PBEsol gives the (110) surface of NiAu4Cu5 (P4/mmm) (4.1 Å film) a surface energy of 1.56 J/m2.
optB88-vdW predicts that a neutral Ru-on-Mo antisite (next to 8 Mo) in Mo8Ru (No. 139) (supercell of 27 atoms) has a density of states within about 0.4 eV of the Fermi level of 0.945 states/eV per atom.
r2SCAN gives B19 WIr(001) surface (4.8 Å thick) a density of states within about 0.2 eV of the Fermi level of 0.897 states/eV per atom.
HSE06 predicts that Co2Pt2Cu (Imm2) has a net moment of 0.91 μB/atom.